Computed values

| formula | system | theory | remark | ΔE_B(N 1s) relative to N bound to 2 C and Zr in CpZr(NMe2)3 vapor, vacuum-referenced by adding the adsorbate-free surface's work function [eV] |
|---|---|---|---|---|
| bare CoSi2(111), ending in a Si-Co-Si trilayer | N atom (bonded to 2 C and Zr, and to Si of the surface; one of 3 alike) of intact adsorbed ZrCp(NMe2)3, coverage 0.91 per nm² | RPBE ΔSCF on r²SCAN+rVV10 geometries | not checked against measurements | 1.24 |